{"compound": "c-Si (Fd-3m) at a substitutional Ga doping level of 2.3×10²⁰ cm⁻³ (atomic fraction 0.463%)", "system": "without spin-orbit coupling, periodic arrangement of neutral dopant atoms, undoped bulk r2SCAN cell dimensions", "method": "DFT-r2SCAN", "remark": "not checked against measurements", "cell volume times rms matrix element of the dopant potential between valence states separated by 0.39 Å⁻¹ and lying 0.12 eV from the band edge [eV Å³]": 110}
{"compound": "3C-SiC:Al (F-43m, 1.56% of C sites, [Al] = 7.6×10²⁰ cm⁻³)", "system": "without spin-orbit coupling, periodic arrangement of neutral dopant atoms, undoped bulk r2SCAN cell dimensions", "method": "TASK on r²SCAN geometries", "remark": "not checked against measurements", "cell volume times rms matrix element of the dopant potential between valence states separated by 0.62 Å⁻¹ and lying 0.14 eV from the band edge [eV Å³]": 25}
{"compound": "InP (F-43m) with 6.25% of the P atoms replaced by Si (1.2×10²¹ cm⁻³)", "system": "non-SOC calculation, ordered array of charge-neutral dopants, undoped r2SCAN+rVV10 cell parameters", "method": "LAK on r²SCAN geometries", "remark": "not checked against measurements", "cell volume times rms matrix element of the dopant potential between valence states separated by 0.76 Å⁻¹ and lying 0.25 eV from the band edge [eV Å³]": 140}
{"compound": "P-doped 2H-WS2 (P63/mmc) with 1% of S sites substituted (3.7×10²⁰ cm⁻³)", "system": "bulk layered structure, periodically repeated neutral impurities, r2SCAN+rVV10 lattice of the pure host, spin-orbit coupling not included", "method": "LAK on r²SCAN+rVV10 geometries", "remark": "not checked against measurements", "cell volume times rms matrix element of the dopant potential between valence states separated by 0.46 Å⁻¹ and lying 0.34 eV from the band edge [eV Å³]": 130}
{"compound": "Ga-substituted Si3Ge (P-4m2, 6.25% of Ge atoms replaced, dopant density 7.5×10²⁰ cm⁻³)", "system": "long-range-ordered alloy, regularly spaced neutral dopants, constrained to the pristine r2SCAN cell, no SO coupling", "method": "LAK on r²SCAN geometries", "remark": "not checked against measurements", "cell volume times rms matrix element of the dopant potential between valence states separated by 0.57 Å⁻¹ and lying 0.32 eV from the band edge [eV Å³]": 79}
{"compound": "InAs (F-43m) with Mg on 1.56% of the In sites (2.8×10²⁰ cm⁻³)", "system": "periodic array of neutral dopants, at the undoped r2SCAN+rVV10 lattice, no spin-orbit coupling", "method": "LAK on r²SCAN geometries", "remark": "not checked against measurements", "cell volume times rms matrix element of the dopant potential between valence states separated by 0.45 Å⁻¹ and lying 0.17 eV from the band edge [eV Å³]": 21}
{"compound": "InAs (F-43m) with Be on 3.7% of the In sites (6.6×10²⁰ cm⁻³)", "system": "periodic array of neutral dopants, at the undoped r2SCAN+rVV10 lattice, no spin-orbit coupling", "method": "DFT-r2SCAN", "remark": "not checked against measurements", "cell volume times rms matrix element of the dopant potential between valence states separated by 0.60 Å⁻¹ and lying 0.28 eV from the band edge [eV Å³]": 5}
{"compound": "SiGe (F-43m) with 6.25% of the Si atoms replaced by Ga (1.5×10²¹ cm⁻³)", "system": "long-range-ordered alloy, regularly spaced neutral dopants, constrained to the pristine r2SCAN cell, no SO coupling", "method": "LAK on r²SCAN geometries", "remark": "not checked against measurements", "cell volume times rms matrix element of the dopant potential between valence states separated by 0.80 Å⁻¹ and lying 0.36 eV from the band edge [eV Å³]": 100}